r2SCAN run on Al2In4Sr3 (space group Cm) finished: volume = 28 Å³/atom
r2SCAN run on IrTi2V (space group Ama2) finished: volume = 15 Å³/atom
r2SCAN run on Al2AuMg (space group Cmcm) finished: volume = 18 Å³/atom
r2SCAN+rVV10 run on MgGeF4 (space group C2) finished: volume = 14 Å³/atom
r2SCAN run on BaNi2Rh (space group Pmmn) finished: volume = 21 Å³/atom
r2SCAN run on AlCuNiTa (space group F-43m) finished: volume = 13 Å³/atom
r2SCAN run on AgNpO8Y2 (space group C2/m) (remark: Its Ag is formally divalent, but has no moment here. Opposed spins weren't tried, and may lie lower and have a far wider gap, so this state and its values may be false) finished: volume = 14 Å³/atom
r2SCAN run on Au4MnY (space group P4/mmm) finished: volume = 19 Å³/atom
r2SCAN+U run on CuFeO7V2 (space group C2) finished: volume = 12 Å³/atom
r2SCAN run on Ag3SnSr (space group Cm) finished: volume = 25 Å³/atom
r2SCAN run on RbAsBrF3 (space group P-1) finished: volume = 22 Å³/atom
r2SCAN+rVV10 run on Tl2Pb3NpSe6 (space group C2/m) finished: volume = 30 Å³/atom